Calculated properties

InTa7O19 (P-6c2) by HSE06 -> net magnetic moment μ 0.00 μB per atom
In3 N4 Sc1 (Cm, No. 8) by the study of doping limits (r2SCAN, against HSE06's band edges) -> depth of the n-type pinning level below the bottom of the conduction band -1.93 eV, EF − EV at the p-type doping limit 0.55 eV, larger of the n-type and p-type doping limits 0.55 eV
Sc2AsSe (R-3m) by r2SCAN -> elongation of the equilibrium crystal shape 1.01, flatness of the equilibrium crystal shape 1, largest {hkl} Wulff area fraction 100 %, area-averaged γ of the equilibrium crystal shape (ECS) 0.635 J m⁻², formation energy of a 5 nm nanoparticle -1.640 eV atom⁻¹, equilibrium crystal shape (ECS) sphericity Ψ 0.81
Cu1 Ga3 Sc4 (Amm2, No. 38) by r2SCAN -> largest local moment 0.17 μB, magnetic polarization J 0.10 T, magnitude of the spin polarisation P at the Fermi energy 12 %, energy of the lowest non-ferromagnetic order relative to the ferromagnetic state 8 meV per magnetic atom
Nb1 W4 (C2/m, No. 12) by r2SCAN -> G-modulus 133 GPa, Young's modulus E 347 GPa
MgZr4N5 (I4/m), (001) surface by r2SCAN -> r2SCAN molecular adsorption energy of H₂ -0.11 eV
Cu2 Ni5 V1 (0 0 1) (I4/mmm, No. 139), no spin by RPBE -> surface energy 1.45 J m⁻²
Cr1 S6 Ta2 (C2/m, No. 12) by r2SCAN+rVV10 -> formation energy per atom -1.12 eV atom⁻¹